DFT results

## Pd2NiTe6 (C2/m)
optB88-vdW results
density of states within about 0.2 eV of the Fermi level: 0.509 states/eV per atom

## Mo₃WSe₄Te₄ (Cm), sheet, 2 layers
HSE06+D3 results
calculated band gap: 1.24 eV

## AlIrF₆ (R3̄)
HISS results
calculated band gap: 5.77 eV

## Fe₄Mo (I4/m)
OFR2 results
density of states within about 0.4 eV of the Fermi level: 0.689 states/eV per atom
spin polarisation near the Fermi level: 9.52 %
largest spin moment on one atom: 2.233 μB